{"compound": "Al2 Cu1 Ru1", "space_group": "Cmme", "system": "Co_Cu, 1 in 8", "method": "GGA-PBEsol", "D(E) averaged from about 0.4 eV below to about 0.4 eV above E_F [states/eV per atom]": 0.537, "spin polarisation near the Fermi level [%]": -10.31, "total magnetic moment per cell [Bohr magnetons]": 1.26, "largest single-site spin moment (m_max) [Bohr magnetons]": 1.033}
{"compound": "N2 Nb1 Ti1", "space_group": "P4/mmm", "method": "r²SCAN", "D(E) averaged from about 0.4 eV below to about 0.4 eV above E_F [states/eV per atom]": 0.447}
{"compound": "Al3 C3 In1", "space_group": "P-6m2", "system": "P_C (4-fold site), 1 in 12", "method": "LDA", "D(E) averaged from about 0.4 eV below to about 0.4 eV above E_F [states/eV per atom]": 0.236}
{"compound": "Zr3Nb2Ga3", "space_group": "P63/mcm", "system": "Zn substituting for Ga, 1 in 12", "method": "r2SCAN+rVV10", "D(E) averaged from about 0.4 eV below to about 0.4 eV above E_F [states/eV per atom]": 0.619}
{"compound": "C1 Ge3", "space_group": "P6_3mc", "method": "LDA", "D(E) averaged from about 0.4 eV below to about 0.4 eV above E_F [states/eV per atom]": 0.162}
{"compound": "C7 Mo2 W5", "space_group": "Cm", "system": "neutral H_i, 42-atom cell", "method": "r2SCAN+D3(BJ)", "D(E) averaged from about 0.4 eV below to about 0.4 eV above E_F [states/eV per atom]": 0.136}
{"compound": "C1 Hf1 N1 Ti1", "space_group": "R3m", "system": "neutral H_i, 28-atom cell", "method": "GGA-PBEsol", "D(E) averaged from about 0.4 eV below to about 0.4 eV above E_F [states/eV per atom]": 0.286}
{"compound": "ordered Hf0.125Zr0.875N", "space_group": "C2/m", "system": "neutral H_i, 32-atom cell", "method": "GGA-PBE", "D(E) averaged from about 0.4 eV below to about 0.4 eV above E_F [states/eV per atom]": 0.329}
{"compound": "ordered W0.5Mo0.5Ge0.5Si1.5", "space_group": "Amm2", "system": "neutral v_W, 36-atom cell", "method": "r²SCAN", "D(E) averaged from about 0.4 eV below to about 0.4 eV above E_F [states/eV per atom]": 0.111}
{"compound": "Bi3 Se4", "space_group": "R-3m", "system": "P_Se (6-fold site), 6.25% P", "method": "PBE+D3(BJ)", "remark": "doubtful", "D(E) averaged from about 0.4 eV below to about 0.4 eV above E_F [states/eV per atom]": 0.294}
{"compound": "ScCd3", "space_group": "P63/mmc", "system": "neutral Cd vacancy, 24-atom cell", "method": "LDA", "D(E) averaged from about 0.4 eV below to about 0.4 eV above E_F [states/eV per atom]": 0.661}
{"compound": "BaCu2As2", "space_group": "I4/mmm", "system": "Sb substituting for As, 1 in 10", "method": "GGA-PBEsol", "D(E) averaged from about 0.4 eV below to about 0.4 eV above E_F [states/eV per atom]": 0.421}
{"compound": "ordered W0.5Mo0.5B2", "space_group": "R3m", "method": "GGA-PBE", "D(E) averaged from about 0.4 eV below to about 0.4 eV above E_F [states/eV per atom]": 0.278}
{"compound": "As1 Ga4 N3", "space_group": "P3m1", "system": "Si_As, 1 in 4", "method": "LAK", "D(E) averaged from about 0.4 eV below to about 0.4 eV above E_F [states/eV per atom]": 0.068}
{"compound": "Cu3 P1", "space_group": "P-3c1", "system": "neutral v_Cu (next to 9 Cu and 3 P), 24-atom cell", "method": "GGA-PBE", "D(E) averaged from about 0.4 eV below to about 0.4 eV above E_F [states/eV per atom]": 0.190}
{"compound": "Nb1 Se4 W1", "space_group": "P-3m1", "method": "TPSS", "D(E) averaged from about 0.4 eV below to about 0.4 eV above E_F [states/eV per atom]": 0.397}
{"compound": "ScNi2", "space_group": "Fd-3m", "system": "Hf substituting for Sc, 25% Hf", "method": "GGA-PBE", "remark": "doubtful: the average over energy may be far from the value at the Fermi level itself, and can even change the other way", "D(E) averaged from about 0.4 eV below to about 0.4 eV above E_F [states/eV per atom]": 0.759}
{"compound": "beta-Ti3Au", "space_group": "Pm-3n", "system": "Hf substituting for Ti, 16.7% Hf", "method": "LDA", "D(E) averaged from about 0.4 eV below to about 0.4 eV above E_F [states/eV per atom]": 1.043}
{"compound": "ordered Hf0.5Ti0.5C", "space_group": "R-3m", "system": "N_C, 1 in 14", "method": "AM05", "D(E) averaged from about 0.4 eV below to about 0.4 eV above E_F [states/eV per atom]": 0.166}
{"compound": "C1 N2 Ta6", "space_group": "P312", "system": "neutral O_i, 27-atom cell", "method": "vdW-DF", "D(E) averaged from about 0.4 eV below to about 0.4 eV above E_F [states/eV per atom]": 0.362}
{"compound": "rock-salt HfN", "system": "O_N, 1 in 16", "method": "RPBE", "D(E) averaged from about 0.4 eV below to about 0.4 eV above E_F [states/eV per atom]": 0.291}
{"compound": "Pb1 Tl1", "space_group": "R-3m", "method": "LDA", "D(E) averaged from about 0.4 eV below to about 0.4 eV above E_F [states/eV per atom]": 0.447}
{"compound": "Mo1 S3 Te1 Zr1", "space_group": "P3m1", "method": "PBE+D3(BJ)", "remark": "doubtful: the average over energy may be far from the value at the Fermi level itself, and can even change the other way", "D(E) averaged from about 0.4 eV below to about 0.4 eV above E_F [states/eV per atom]": 0.461}
{"compound": "ordered IrIn1.25Ga0.75", "space_group": "P-43m", "system": "neutral H_i, 48-atom cell", "method": "LDA", "D(E) averaged from about 0.4 eV below to about 0.4 eV above E_F [states/eV per atom]": 0.467}
{"compound": "Mo2 Ru1 W3", "space_group": "Amm2", "method": "TPSS", "D(E) averaged from about 0.4 eV below to about 0.4 eV above E_F [states/eV per atom]": 0.861}
{"compound": "N3 Ti1 Zr2", "space_group": "P2/m", "system": "neutral v_Zr (site 3 of 3), 24-atom cell", "method": "GGA-PBEsol", "D(E) averaged from about 0.4 eV below to about 0.4 eV above E_F [states/eV per atom]": 0.336}
{"compound": "Mo1 S2 Te2 Ti1", "space_group": "P-6m2", "system": "N_S, 1 in 8", "method": "rev-vdW-DF2", "remark": "doubtful", "D(E) averaged from about 0.4 eV below to about 0.4 eV above E_F [states/eV per atom]": 0.557}
{"compound": "Se3 Ta1 Te1 W1", "space_group": "P3m1", "system": "neutral v_Te, 24-atom cell", "method": "r2SCAN+rVV10", "D(E) averaged from about 0.4 eV below to about 0.4 eV above E_F [states/eV per atom]": 0.336}
{"compound": "ordered Hf2Si2PI0.5Cl0.5", "space_group": "I4mm", "method": "GGA-PBE", "D(E) averaged from about 0.4 eV below to about 0.4 eV above E_F [states/eV per atom]": 0.238}
{"compound": "Al3 Ti1", "space_group": "C2/m", "system": "neutral v_Ti, 24-atom cell", "method": "GGA-PBE", "D(E) averaged from about 0.4 eV below to about 0.4 eV above E_F [states/eV per atom]": 0.631}
{"compound": "Fe7Co", "space_group": "Im-3m", "system": "Ni substituting for Co, 1 in 4", "method": "GGA-PBE", "D(E) averaged from about 0.4 eV below to about 0.4 eV above E_F [states/eV per atom]": 0.817, "spin polarisation near the Fermi level [%]": 2.08, "total magnetic moment per cell [Bohr magnetons]": 73.68, "largest single-site spin moment (m_max) [Bohr magnetons]": 2.491}
{"compound": "Ga2 La1", "space_group": "Cmmm", "system": "neutral v_La, under -2.4% of biaxial strain in the (11-20) plane, 24-atom cell", "method": "GGA-PBEsol", "D(E) averaged from about 0.4 eV below to about 0.4 eV above E_F [states/eV per atom]": 0.610}